Simulation summary

Task: estimate the HSE06 result for Ni6Ga2O9 (space group P-31m).
Answer: maximum on-site magnetic moment 1.67 μB, spontaneous magnetization 0.00 T and min(E_non-FM) − EFM -57 meV per magnetic atom

Task: estimate the r2SCAN result for lithium indium disulfide (LiInS2) (space group I41/amd, tetragonal).
Answer: mass density 4.06 g cm⁻³, ΔE vs. competing phases 79 meV atom⁻¹ and cohesion energy 3.53 eV/atom
Experimentally, LiInS2 (orthorhombic, Pna21) has a density of 3.54 g/cm³.

Q: What does r2SCAN give for the La2O(201) surface (space group P4/mmm, tetragonal)?
A: The surface energy σ is 0.86 J/m².

Task: estimate the r2SCAN result for Zn8Ga4TaSb3N16 (space group P1, triclinic).
Answer: mass density 6.56 g cm⁻³ and cohesion energy 3.88 eV/atom